First-principles data

1. gaseous pyrimidine⁺, doublet, rearranged, cation of: pyrimidine: ωB97X-D3(BJ) least positive Hirshfeld charge at a single N center -0.09 e, Hirshfeld charge of the most positive nitrogen atom 0.00 e, minimum Hirshfeld spin population on any N atom 0.07, highest N Hirshfeld spin population 0.17